Calculated properties

Within RPBE on rescaled PBEsol geometries, a free-standing (0001) slab, 1.19 nm thick, of Co in P6₃/mmc (6 atomic layers thick, top surface covered by an ordered hydrogen overlayer at 9.6 atoms nm⁻², T = 300 K, current ∥ [11̄00]) (remark: not checked against measurements) is found to have a conductance per unit width in the ballistic limit (Fermi energy shifted by -0.2 eV) of 14.9 G₀/nm, a conductance per unit width in the ballistic limit (Fermi energy shifted by -0.1 eV) of 15.3 G₀/nm, a conductance per unit width in the ballistic limit (Fermi energy shifted by +0.1 eV) of 16.7 G₀/nm and a conductance per unit width in the ballistic limit (Fermi energy shifted by +0.2 eV) of 17.9 G₀/nm. A free-standing (111) slab, 0.64 nm thick, of TaN in Fm3̄m (5 atomic planes, both outermost planes Ta, [12̄1] transport at 300 K) was studied in PBEsol + non-self-consistent spin-orbit coupling on rescaled r2SCAN geometries (remark: not checked against measurements), where its conductance per unit width in the ballistic limit (Fermi energy shifted by -0.2 eV) equals 4.74 G₀/nm, its conductance per unit width in the ballistic limit (Fermi energy shifted by -0.1 eV) equals 4.29 G₀/nm, its conductance per unit width in the ballistic limit (Fermi energy shifted by +0.1 eV) equals 6.38 G₀/nm and its conductance per unit width in the ballistic limit (Fermi energy shifted by +0.2 eV) equals 7.22 G₀/nm. A free-standing 0.68 nm thick (112) film of NbAs in I41md (6 atomic layers, unlike faces with the top one Nb-terminated, with 3.2 N atoms/nm² adsorbed in an ordered layer on the top face, 300 K, current along [11-1]) was studied in PBEsol + non-self-consistent spin-orbit coupling on rescaled r2SCAN geometries (remark: not checked against measurements; functionals differ widely on its moments), where its conductance per unit width in the ballistic limit (Fermi energy shifted by -0.2 eV) equals 1.27 G₀/nm, its conductance per unit width in the ballistic limit (Fermi energy shifted by -0.1 eV) equals 1.41 G₀/nm, its conductance per unit width in the ballistic limit (Fermi energy shifted by +0.1 eV) equals 2.66 G₀/nm and its conductance per unit width in the ballistic limit (Fermi energy shifted by +0.2 eV) equals 2.61 G₀/nm. Within DFT-r2SCAN, a free-standing (100) slab, 1.42 nm thick, of Mo₃Al in Pm3̄n (thickness: 11 atomic layers, termination: Al/Mo on each face, T = 300 K, J ∥ more conductive in-plane <100> axis) (remark: not checked against measurements) is found to have a ballistic conductance per unit width of 9.42 G₀/nm, a ballistic conductance per unit cross-sectional area of 0.513 ×10¹⁵ S/m², a Sharvin conductance per unit area relative to the bulk value of 0.891 and a conductivity relative to bulk at the same constant relaxation time of 0.726.